| formula | space group | method | incompressibility [GPa] |
|---|---|---|---|
| monoclinic Cu₅Ba₂Si₄ | C2/m | DFT-r2SCAN | 69 |